r2SCAN+D3(BJ)-ATM predicts that vanadium aluminum carbide MAX phase [P63/mmc] (under biaxial strain of -1.5% in the (10-10) plane) has a density of states within about 0.2 eV of the Fermi level of 0.520 states/eV per atom, an energy relative to the unstrained cell of 6.831 meV/atom and a mean in-plane stress, positive in tension of -6.459 GPa.